| formula | space group | system | theory | defect's formation energy in mid-gap, under the growth that favours it [eV] |
|---|---|---|---|---|
| Mg18GeSe6S13 | R-3 | P on S's site | the study of a defect (r²SCAN+rVV10, against HSE06's band edges, with one trapped carrier's self-interaction removed) | 1.16 |